Computed values

Compound; Symmetry; System; Functional; Remark; log₁₀ c_v for 50% Cl trapping at 100 °C (c_v in vacancies per host atom); log₁₀ c_v for 50% Cl trapping at 400 °C (c_v in vacancies per host atom); log₁₀ c_v for 50% Cl trapping at 800 °C (c_v in vacancies per host atom)
titanium aluminide (TiAl); P4/mmm, no. 123; Cl trapped at a vacancy of Al; PBEsol on rescaled r²SCAN geometries; "not checked against measurements; run without spin, though r2SCAN would give the crystal moments"; -45.0; -25.3; -16.2
trimolybdenum silicide (Mo₃Si); Pm3̄n, no. 223; Cl trapped at a vacancy of Mo; RPBE on rescaled r²SCAN geometries; not checked against measurements; -74.8; -41.7; -26.4
ruthenium dioxide (RuO₂); P4₂/mnm, no. 136; Cl trapped at a vacancy of Ru; r²SCAN+rVV10 on rescaled r²SCAN geometries; "not checked against measurements; run without spin, though r2SCAN would give the crystal moments"; -45.9; -25.6; -16.2